At the DD-RSH-CAM level, wurtzite CdSe (remark: doubtful: differences from other cells or methods may come from unequal k-meshes, smearings or other settings) shows a calculated widest gap near the Fermi level of 1.973 eV and a calculated gap between filled and empty levels of 1.973 eV. When it is measured, the band gap is 1.73 eV (bulk). According to HSE06, Ga3PAsSb (P-4m2) has a calculated widest gap near the Fermi level of 1.028 eV and a calculated gap between filled and empty levels of 1.028 eV. At the r2SCAN+SOC level, In-site Ge in AgInHfS4 (silver indium hafnium sulfide) (Imma) (1 of 4 replaced) shows a calculated widest gap near the Fermi level of 0.514 eV and a calculated gap between filled and empty levels of 0.000 eV. According to HSE06, ScAgP2O7 (C2) has a calculated widest gap near the Fermi level of 4.963 eV and a calculated gap between filled and empty levels of 4.963 eV. According to HSE12s, NaBH3 (P-1) has a calculated widest gap near the Fermi level of 5.881 eV and a calculated gap between filled and empty levels of 5.881 eV. At the PBEsol level, a neutral Sr vacancy in Sr2AlBiO6 (strontium aluminum bismuth oxide) (I4/m) (30-atom supercell) (remark: doubtful: the moment doesn't fit the electron count, so bands are partly filled on this k-mesh) shows a calculated widest gap near the Fermi level of 2.986 eV and a calculated gap between filled and empty levels of 0.000 eV. According to HSE06, Ba-site La in Ba2TiSnO6 (barium titanium tin oxide) (Amm2) (1 of 6 replaced) has a calculated widest gap near the Fermi level of 3.401 eV and a calculated gap between filled and empty levels of 0.000 eV. According to r2SCAN+D3(BJ)-ATM, a neutral Li interstitial defect in TiP2S6 (R3) (36-atom supercell) has a calculated widest gap near the Fermi level of 1.132 eV and a calculated gap between filled and empty levels of 0.106 eV.